compound	space group	theory	remark	relative total energy (Pmm2 phase taken as zero) [meV/atom]
ordered PbZr0.5Ti0.5O3	P4mm, tetragonal	revPBE	doubtful: it includes the strain energy of another functional's geometry	-6.88
ditantalum pentoxide	Pbam, orthorhombic	MACE-MPA-0 (machine-learned potential)	doubtful	33.45
ordered SrZr0.5Ti0.5O3	I4/m, tetragonal	rigid-ion Morse (force field)	doubtful	-23.54
CoFe	R-3m, rhombohedral	EAM (force field)	-	35.68
Pb2SnTiS6	Fm-3m, cubic	LDA	doubtful: it includes the strain energy of another functional's geometry	186.7